When S substituting for Mo at the tetragonal MoSi<sub>2</sub>(110)/Ta-terminated WC-type TaN(0001) coincidence interface (solute coverage 1 atom per 0.71 nm², 4:9 coincidence cell, 0.1° rotation, TaN strained 2.8% and 2.5%) is calculated with DFT (PBEsol) (remark: not checked against measurements; an idealized interface, with no sites tried inside the TaN; the solute relaxes over 1 Å off that site), the min E<sub>seg</sub> vs. substitutional solute in bulk MoSi<sub>2</sub> (E<sub>seg</sub> < 0: segregation favored) is -3.17 eV. When the gas-phase dissociative ionization e⁻ + Zn(allyl)Cl → ZnCl⁺ + allyl + 2 e⁻ is calculated with PBE0-D3(BJ)//ωB97X-D3(BJ) (remark: not checked against measurements), the minimum energy thermochemically required for the reaction at 0 K is 11.32 eV. When aluminum diffusion by exchange with a vacancy in hexagonal tantalum diboride (TaB<sub>2</sub>) (space group P6/mmm) (substitutional on the Ta site, paired with V_Ta) is calculated with DFT (r2SCAN), the net atomic charge of Al from Bader analysis, lowest-energy state is 2.45 e, the magnetic moment of the aluminum atom in the minimum-energy configuration is 0.0 μ_B, the ΔV<sub>rel</sub> (ground state) is -6.4 Å³, the d<sub>min</sub>(Al-B) in the lowest-energy configuration is 2.40 Å and the d<sub>min</sub>(Al-Ta) in the lowest-energy configuration is 3.09 Å. We ran scalar-relativistic r2SCAN on an isolated neutral Li–K atom pair (for the lowest-energy unrestricted determinant found) and found that its N<sub>α</sub> − N<sub>β</sub> at R = 0.6 Å is 2, its N<sub>α</sub> − N<sub>β</sub> at R = 0.7 Å is 0.00, its N<sub>α</sub> − N<sub>β</sub> at R = 0.8 Å is 0.00, its N<sub>α</sub> − N<sub>β</sub> at R = 0.9 Å is 0.00, its N<sub>α</sub> − N<sub>β</sub> at R = 1 Å is 0.00 and its N<sub>α</sub> − N<sub>β</sub> at R = 1.1 Å is 0.00. When an In atom (bonded to 6 O at 2.12 to 2.26 Å) in amorphous In-Ga-Zn-O (In:Ga:Zn = 10:1:1) (pristine, quenched model 4) is calculated with DFT (r2SCAN) (remark: such values missed their lab check, which had only other elements; a learned potential made the glass), the quadrupole coupling constant C_Q of ¹¹⁵In is -114 MHz and the electric field gradient asymmetry parameter is 0.76. When low-density amorphous InGaZnO<sub>4</sub> (mass density 5.53 g/cm³) containing an H_i defect (simulation cell of 168 atoms, sample ID 1, Fermi level at the conduction band bottom, energies vs. ½H<sub>2</sub>) is calculated with DFT (r2SCAN) (remark: a learned potential made the glass; not checked against measurements), the formation energy E^f[X^q] of the lowest-energy site, q = +1 is -0.99 eV and the ΔE<sub>f</sub>(q = -1) at the lowest-energy site, with q = -1 limited to the hydride is 0.86 eV. When a slab model of the orthorhombic Pca21 HfO<sub>2</sub> (001) surface (free-standing, 6 cation layers) (bulk P ∥ c, clean slab, +/− faces set by P as cut) is calculated with r2SCAN on r2SCAN+rVV10 geometries (remark: not checked against measurements; the film left that phase as it relaxed, and what it became depends on the search), the surface excess energy per unit area relative to the parent crystal, averaged over both sides is 1.570 J/m2, the energy with respect to the bulk monoclinic (P21/c) phase is 489.5 meV per cation and the electron potential energy in vacuum outside the positive polar surface minus that outside the negative one is 0.00 eV. When wurtzite GaN alloyed with Y at 8.33% of the cation sites (single-domain (0001) epitaxial film, -3% biaxial strain, alloy modeled by one Ga<sub>44</sub>Y<sub>4</sub>N<sub>48</sub> SQS) is calculated with DFT (PBEsol) (remark: the same calculation in r2SCAN+rVV10 missed its lab check), the clamped-film piezoelectric coefficient d<sub>33</sub>,f along the film normal is 1.47 pm/V. We ran r2SCAN+rVV10 on one Xe atom in organosilicate glass (SiCOH) with one methyl group to three Si (modelled as Si30C10O55H30) (at one cell's bottleneck, centred 2.05 Å from the nearest atom of the undisturbed glass, closest contact Xe to H 2.82 Å) (remark: the glass is a bond-switching model) and found that its jump length across the barrier is 4.8 Å, its largest net host-atom displacement for the hop across the barrier is 3.1 Å, its hopping barrier for that one jump from its shallower minimum, using coarser settings is 0.18 eV and its barrier height of that single hop above the lower of its two minima, at coarser numerical settings is 1.01 eV. When *Ir(CH<sub>2</sub>CHCH<sub>2</sub>)<sub>3</sub> + *H → *Ir(CH<sub>2</sub>CHCH<sub>2</sub>)<sub>2</sub> + *CH<sub>3</sub>CHCH<sub>2</sub> on Ir(211) is calculated with RPBE//rev-vdW-DF2 (remark: this method puts whole depositions too far uphill), the ΔE<sub>rxn</sub> (species adsorbed separately) is -1.01 eV. We ran r2SCAN-D4//ωB97X-D3(BJ) on the addition MoO<sub>2</sub>Br<sub>2</sub>(g) + CH<sub>4</sub>(g) → Mo(CH<sub>3</sub>O)(OH)Br<sub>2</sub>(g) (remark: not checked against measurements) and found that its ΔH of reaction at 298 K is 146.0 kJ/mol. When the reaction in water of the OH⁻ anion with the silicon nitride model compound SiF<sub>3</sub>-NH<sub>2</sub> to break the Si–N bond (1 M etchant, 3 more waters treated explicitly, associative channel) is calculated with r2SCAN-D4/SMD//B3LYP-D4 (remark: this method missed its lab check), the ΔG for forming the fourth intermediate, an adduct, from the isolated reactants at 25 °C is -68.4 kJ/mol, the free energy of TS5 (Si-N bond breaking) at 25 °C with respect to the separated reactants is -53.1 kJ/mol and the Gibbs free energy change from the separated reactants to the product complex at 25 °C is -106.6 kJ/mol. We ran r2SCAN+rVV10 on bis(cyclopentadienyl)ruthenium adsorbed on bare Ru(0001) (1.01 nm² cell) (remark: crowded by its periodic images; the adsorbed molecule has a nearly broken bond) and found that its interatomic distance of the closest molecule–surface ruthenium–ruthenium pair is 2.47 Å, its shortest adsorbate–surface C–Ru distance (C of the adsorbate, Ru of the surface) is 2.13 Å, its maximum Ru-C bond elongation upon adsorption is 111 % and its net Bader charge of the adsorbed molecule is -0.47 e. When rhodium on the titanium site (Rh<sub>Ti</sub>) in B1 titanium carbide is calculated with RPBE (remark: not checked against measurements), the isotropic elastic dipole (positive for lattice expansion) is -0.6 eV. When an H atom (neighbours In at 1.85 Å (which has 4 O), In at 2.04 Å (4 O); nearest O at 2.68 and 2.85 Å) at an O vacancy holding one H (charge +1; as H on metal; the missing O was bonded to 2 In and 1 Zn; nearest metals In at 1.9 Å, In at 2.2 Å, Zn at 3.0 Å, Ga at 3.2 Å and In at 3.7 Å) in amorphous In-Ga-Zn-O (In:Ga:Zn = 3:1:1) is calculated with DFT (r2SCAN) (remark: such values missed their lab check, which had only other elements; a learned potential made the glass; includes a lasting rearrangement of the glass), the ²H quadrupole coupling constant C_Q is 0.061 MHz and the electric field gradient asymmetry parameter is 0.08. When the dissociative attachment process e + ClO<sub>2</sub>F → O⁻ + ClOF in the gas phase is calculated with ωB97M-V//ωB97X-D3(BJ) (remark: not checked against measurements), the minimum energy thermochemically required for the reaction at 0 K is 1.55 eV. We ran hybrid DFT (HSE06) on germanium on the silicon site (Ge<sub>Si</sub>) in zinc-blende silicon carbide (ground-state structure at each charge state q) (remark: not checked against measurements) and found that its formation energy change ΔE<sub>form</sub> of the defect in charge state 0 for a -1.5% hydrostatic change in cell volume is 66 meV, its formation energy change ΔE<sub>form</sub> of the defect in charge state 0 for a +1.5% hydrostatic change in cell volume is -64 meV, its change in defect formation energy at -2% biaxial strain in the (001) plane for charge state 0 is 117 meV, its change in defect formation energy at +2% biaxial strain in the (001) plane for charge state 0 is -112 meV, its ΔE^f (q = 0, σ ∥ [110], ε = -1%) is 30 meV and its ΔE^f (q = 0, σ ∥ [110], ε = +1%) is -30 meV. We ran scalar-relativistic r2SCAN on an isolated neutral Zr–Os atom pair (lowest-energy electronic solution found, vs. two non-interacting atoms) (remark: not checked against measurements) and found that its V(r = 0.35 Å) is 10224.6 eV, its V(r = 0.4 Å) is 7023.9 eV, its V(r = 0.45 Å) is 4924.2 eV, its V(r = 0.5 Å) is 3475.5 eV, its V(r = 0.6 Å) is 1845.5 eV and its V(r = 0.7 Å) is 1058.0 eV. We ran DFT (PBEsol) on the asymmetric 33.6° grain boundary (-2 -13 5)/(-3 -3 2) (Σ33) in bcc Ta (remark: not checked against measurements; a lower structure may exist) and found that its grain boundary energy (γ<sub>gb</sub>) is 1.44 J/m2. When an ordered monolayer of the phosphonic acid C11H25O3P (R-PO(OH)2 → RPO3H* + ½ H2, R = undecyl) on (100) face of bare copper is calculated with rev-vdW-DF2 (remark: not checked against measurements; a small difference, which magnifies errors; at one density or more, a proton has passed between the heads, so the equation gives their average form), the reaction energy per additional molecule as coverage goes from 4.51 to 5.26 nm⁻² (negative if favourable) is -2.3 eV. When an Rh atom occupying an Ta site in amorphous Ru<sub>50</sub>Ta<sub>50</sub> (average over sites) is calculated with PBEsol on r2SCAN geometries (remark: the same calculation in r2SCAN missed its lab check; a learned potential made the glass; only 2 sites gave a value; sites were chosen for an easy hop of the host's atom), the E<sub>a</sub>(vacancy hop) − E<sub>a</sub>(Ta self-hop), from barrier difference minus vacancy binding is 0.62 eV. When a C atom (in C2F3O2; bonded to 2 O and C) of reacted CF3COOH (split into C2F3O2 (on Zr) and H (on O)) on hydroxylated (-111) surface of monoclinic ZrO<sub>2</sub> with 4.5 bridging OH groups per nm² (adsorption density 0.75 nm⁻²) is calculated with PBEsol ΔSCF on r2SCAN+rVV10 geometries (remark: its lab check passed, but had no case like this; other products may be lower; less sure, as electrons probably drifted into a level that the hole pulls down), the E<sub>B</sub>(C 1s) (adsorbate-free surface E<sub>vac</sub> = 0, calibrated to one experimental line) is 293.78 eV. When a Zn atom (bonded to 4 O; 3.61 Å from the defect) at an O vacancy (charge +2; the missing O was bonded to 2 In and 2 Zn; nearest metals In at 1.8 Å, Zn at 2.2 Å, Zn at 2.5 Å, In at 2.9 Å and Zn at 3.2 Å) in amorphous indium-zinc oxide (1:5 In:Zn) is calculated with HSE06 on r2SCAN geometries (remark: such values missed their lab check; a learned potential made the glass), the ⁶⁷Zn C_Q is -12.9 MHz. When WOBr<sub>3</sub>* → WOBr<sub>2</sub>* + Br* on W(110) is calculated with harmonic transition-state theory on rev-vdW-DF2 (remark: this method missed its lab check on barriers; a bond is so stretched that an adsorbate may be little more than its pieces; the barrier may be too low, as DFT didn't follow the whole path; the path may not begin at the reactant's pose; DFT didn't follow the whole path), the log10(k<sub>1</sub>/s⁻¹), forward step, T = 200 °C is 11.1, the log10(k<sub>1</sub>/s⁻¹), forward step, T = 300 °C is 11.4 and the log10(k<sub>1</sub>/s⁻¹), forward step, T = 400 °C is 11.5.